r2SCAN+rVV10 gives Ca3Zn2Ga2 (Immm) a largest principal value of the plasma frequency tensor of 5.86 eV and a plasma frequency spread Δωp (max − min) of 4.01 eV. r2SCAN predicts that MgRh2Ga (Fm-3m, no. 225) has a r2SCAN resistivity of a square wire of width 8 nm at 300 K of 17.9 μΩ cm. an optimally tuned hybrid (PBE-based, with a spin-orbit correction) predicts that CaPbF4 (Fd-3m, no. 227) has a calculated lowest direct band gap minus fundamental band gap from the optimally tuned hybrid of 0.02 eV. r2SCAN gives YCo4P3 (P4/mmm) a density ρ of 6.80 g/cm³, an E_hull (compound itself excluded from the hull) of 45 meV atom⁻¹, a cohesive energy (E_coh) of 4.92 eV/atom and a total DOS at the Fermi energy of 0.63 per eV per atom. r2SCAN+rVV10, for the best-conducting or the mean polarisation predicts that NaTlBi2 (Fm-3m, no. 225) (remark: above a zero of ε1 at 2.96 eV that is too damped to count) has an energy ħω_pl of the lowest plasma resonance (highest-conductivity or mean polarisation) of 10.69 eV. isotropic Eliashberg theory in PBEsol predicts that BaRh3Ga2 (P6/mmm, no. 191) has a superconducting critical temperature Tc from the isotropic Eliashberg equations of 0.4 K. r2SCAN gives half-Heusler TaFeSb a calculated min. direct gap of 1.72 eV. r2SCAN+rVV10 gives cesium metaphosphate (P2_1/c, no. 14) (remark: with a line 93% as strong at 330 cm⁻¹) a dominant Raman peak position (120–400 cm⁻¹ window) of 319 cm^-1. r2SCAN gives K3BaMgSi (P4/nmm, no. 129) a magnetic moment of 0.00 μ_B/atom. G0W0@r2SCAN gives GaSbSe (P3m1, no. 156) (start: r²SCAN) a smallest vertical quasi-particle gap at the G₀W₀ level with an r²SCAN reference of 0.50 eV and a lowest direct bandgap relative to the fundamental bandgap (one-shot GW from r2SCAN) of 0.00 eV. r2SCAN+rVV10 predicts that RaSrAs2 (P63/mmc) has a ΔEf of -1.22 eV/atom. r2SCAN gives LiZnNbO4 (P4122) a magnetic moment of 0.00 μ_B/atom. anisotropic Eliashberg theory in r2SCAN gives Nb2GeB2 (P-6m2, no. 187) an anisotropic Eliashberg Tc (r2SCAN) of 0.6 K. r2SCAN+rVV10 predicts that Ca2PI (R-3m, no. 166) has a calculated Kane energy at the minimum direct band gap of 0.93 eV. r2SCAN gives NiZrN (P4/nmm, no. 129) a ΔEf of -1.21 eV/atom. r2SCAN+rVV10 gives RbAu2 (Pmma, no. 51) a ΔEf of -0.19 eV/atom.